Calculated properties

At the LAK on r²SCAN geometries level, an H atom (neighbours Zn at 1.70 Å (which has 3 O), Ga at 1.72 Å (4 O); nearest O at 2.50 and 2.55 Å) at interstitial H (charge -1; as H on metal; nearest metals Zn at 1.7 Å, Ga at 1.7 Å, Ga at 2.7 Å, Zn at 2.8 Å and Zn at 3.1 Å) in gallium zinc oxide (amorphous, 1 Ga per 2 Zn) (remark: such values missed their lab check, which had only other elements; a learned potential made the glass; usually not the lowest form at this charge) shows a nuclear quadrupole coupling constant C_Q of ²H of 0.067 MHz and an EFG asymmetry parameter η of 0.22.